CoMnB₄ (space group Pmn2₁, #31) / r²SCAN / density 6.05 g/cm³ / energy above competing phases 106 meV/atom / cohesive energy 5.63 eV/atom
AuSbS₃ (space group Pbcm, #57) / r²SCAN+rVV10 / density 6.06 g/cm³ / energy above competing phases 37 meV/atom / cohesive energy 3.33 eV/atom
Nb₄TiTe₂Se₆ (space group P6₃/mmc, #194) / PBEsol / density 7.09 g/cm³ / states at Fermi level 0.28 per eV per atom
Au₄Ag₁₂Te₇Se (space group R32, #155) / r²SCAN / density 8.98 g/cm³ / energy above competing phases 1 meV/atom / cohesive energy 2.87 eV/atom
WRuCoTe₆ (space group C2/m, #12) / r²SCAN+rVV10 / density 8.16 g/cm³ / energy above competing phases 99 meV/atom / cohesive energy 4.04 eV/atom / states at Fermi level 0.35 per eV per atom
MoZr₃N₅ (space group P2/m, #10) / r²SCAN / density 6.95 g/cm³ / energy above competing phases 33 meV/atom / cohesive energy 6.68 eV/atom / states at Fermi level 0.07 per eV per atom
InZnPTe (space group P3m1, #156) / r²SCAN+rVV10 / density 5.25 g/cm³ / energy above competing phases 15 meV/atom / cohesive energy 3.02 eV/atom
CuRh₂Mo (space group Pmc2₁, #26) / r²SCAN / density 11.11 g/cm³ / energy above competing phases 33 meV/atom / cohesive energy 5.26 eV/atom / states at Fermi level 0.55 per eV per atom